PBEsol gives MnGaO<sub>3</sub> (P6<sub>3</sub>/mmc, #194) an electronic density of states near the Fermi level (within about 0.2 eV) of 0.252 states/eV per atom, a spin polarization near the Fermi level of 100 % and a maximum spin magnetic moment on a single atom of 3.580 μB.
r²SCAN+rVV10 predicts that HfZr<sub>2</sub>Se<sub>3</sub>Te<sub>3</sub> (P3m1, #156) (at a pressure of 4.5 GPa) has an electronic density of states near the Fermi level (within about 0.2 eV) of 0.226 states/eV per atom.
PBEsol gives SrIr<sub>2</sub>O<sub>6</sub> (P-31m, #162) an electronic density of states near the Fermi level (within about 0.2 eV) of 0.902 states/eV per atom, a spin polarization near the Fermi level of 0.73 %, a Voigt–Reuss–Hill shear modulus of 35.33 GPa, a VRH-averaged elastic modulus E of 94.48 GPa, an elastic stiffness c11 of 214.9 GPa and an elastic stiffness c12 of 144.8 GPa.
r2SCAN predicts that YCoAl<sub>2</sub> (Cmcm, #63) has an electronic density of states near the Fermi level (within about 0.2 eV) of 0.719 states/eV per atom.